Calculated properties

rev-vdW-DF2//r²SCAN+rVV10 gives CF₄ precursor or reactant on an unpassivated monoclinic HfO₂(001) surface (coverage 0.95 per nm², intact) (remark: not checked against measurements; the surface is metastable, as it has a lower form) an adsorption energy (negative if bound) of -0.21 eV. LDA on r²SCAN+rVV10 geometries gives a shorted capacitor of tetragonal (P4mm) PbTiO3 (001) between Pt(001) electrodes (17 cation planes thick, ending in PbO, fcc Pt strained to fit the film, abrupt single-domain model, with Ba in place of all the outermost cations at its top interface, at the top electrode) (remark: the same calculation in r2SCAN+rVV10 missed its lab check; carriers spilled into the film in r2SCAN+rVV10, so barriers and fields reflect a pinned band edge, not the interface; includes any change in the interface's bonding) a ΔΦ_B for electrons (P away from electrode − P toward electrode) of 1.41 eV. HSE06 predicts that B_Si associated with H near the HfO₂/SiO₂/Si₀.₇₅Ge₀.₂₅(001) interface, Si₀.₇₅Ge₀.₂₅ strained to Si (7.3 Å into the Si0.75Ge0.25 from interface 1, the upper (001) face of Si0.75Ge0.25 against SiO2) (remark: one site in one model; this method missed its lab check) has an isotropic Si-29 hyperfine coupling constant of the atom with the largest spin density, charge state -1 of -143.8 MHz. HSE06 predicts that interstitial In near the interface of amorphous Al2O3 on amorphous InGaZn4O7 (0.7 Å into the amorphous InGaZn4O7 from interface 2, bonded to 5 O at charge +3, bonded to 5 O at charge +1) (remark: one site in one model; the defect moves or rebonds away from this site) has a net spin polarization N↑ − N↓ in charge state +2 of 1 μ_B, a closest-neighbor bond length of the In atom, to O, charge state +2 of 2.113 Å, an IAO-based partial atomic charge on In at total charge +2 of 1.15 e and a max. Hirshfeld spin per atom (Zn, q = +2) of 0.27 μ_B. transition-state theory on r²SCAN+rVV10 predicts that the reaction O-Ta(NMe2)4* + H2O → O-Ta(NMe2)3(OH)* + HNMe2 (co-reactant's ligand exchange; following O-H* + Ta(NMe2)5 → O-Ta(NMe2)4* + HNMe2; the grafted Ta is bonded to one O of the surface) on hydroxylated α-Al2O3(0001), with 15.3 bridging OH per nm² (1.37 nm² cell) (remark: this method missed its lab check on barriers; a higher saddle may lie on the way) has a log10 surface reaction rate constant (s⁻¹, from the adsorbed state, 300 °C) of 6.7 and a log10 surface reaction rate constant (s⁻¹, from the adsorbed state, 400 °C) of 7.4. RPBE on rescaled r²SCAN geometries gives interstitial N paired with Ru substituting for Cu in tetragonal CuAl₂ (copper dialuminide) in I4/mcm (θ phase structure, 96-site supercell, 5.71 Å apart, sharing no host neighbours, N beside 4 Al) (remark: not checked against measurements; may not be converged with the k-mesh) a pair binding energy (positive when binding is favorable) of 0.017 eV. PBEsol predicts that Zn substituting for Al at the Σ3 (112)[1-10] symmetric tilt grain boundary in CsCl-type IrAl (one solute atom per 0.88 nm²) (remark: not checked against measurements) has a free-surface minus interface segregation energy per solute atom (Rice-Wang, negative = embrittling), with the most stable site on either fracture surface of 0.23 eV. vdW-DF2 predicts that AlEt3 adsorbed on W(110), with half a layer of O in threefold hollows (2×1) (coverage 0.88 per nm², reacted: split into AlC4H10 (on O) and C2H5 (on W), 1 Al-C bond opened) (remark: not checked against measurements; counts from the monomer, though the vapour can be largely dimers; other products may be lower) has a reactive adsorption energy relative to the gas-phase molecule (negative = exothermic) of -1.77 eV. G0W0@ωB97X-D3(BJ)//ωB97X-D3(BJ) gives gaseous SiMe(NH2) (name: amido(methyl)silicon) an ionization energy of occupied level 1, counted from the highest, degenerate levels grouped of 8.5 eV, an ionization energy of occupied level 2, counted from the highest, degenerate levels grouped of 10.8 eV, an ionization energy of occupied level 3, counted from the highest, degenerate levels grouped of 12.3 eV, an ionization energy of occupied level 4, counted from the highest, degenerate levels grouped of 14.2 eV and an ionization energy of occupied level 5, counted from the highest, degenerate levels grouped of 17.0 eV. harmonic transition-state theory on r²SCAN+rVV10//rev-vdW-DF2 predicts that Co(CO)₃(NO)* dissociation to Co(CO)₃* + NO* on Co-precovered CoAl(110) (Al/Co termination, 17.6 Co adatoms nm⁻²) (0.91 nm² cell) (remark: the same calculation in rev-vdW-DF2 missed its lab check on clean surfaces' barriers; the energy of spin polarization is rev-vdW-DF2's; no saddle was found on the path; the slab's lower magnetic state isn't used; may be too fast, as any rise to the separated fragments isn't counted) has a log10 of the reactive uptake coefficient per gas-surface collision at T = 300 °C of 0.0. r²SCAN ΔSCF predicts that an O atom (neighbours Zn at 1.98 Å (which has 4 O), In at 2.09 Å (5 O), In at 2.15 Å (5 O), In at 2.43 Å (5 O); 2.58 Å from the defect) at interstitial H (charge -1; as H on metal; nearest metals Zn at 1.8 Å, In at 1.8 Å, In at 2.7 Å, Zn at 3.3 Å and Zn at 3.3 Å) in amorphous In-Ga-Zn-O (In:Ga:Zn = 3:2:1) (remark: not checked against measurements; a learned potential made the glass; usually not the lowest form at this charge; without the cell's charged background, about 0.2 eV higher per unit of positive charge) has an O 1s core-level binding energy shift relative to the O average in the defect-free film of -0.17 eV. dielectric-dependent range-separated hybrid r²SCAN predicts that F on As's site in free-standing monolayer arsenene (buckled honeycomb) (remark: the same atoms are lower as another defect; such values missed their lab check) has an ε(-/0) − E_v of 2.15 eV, an E_c − ε(-/0) of 0.93 eV and a charge-state transition energy E(0/-1) on the absolute vacuum scale of -4.14 eV.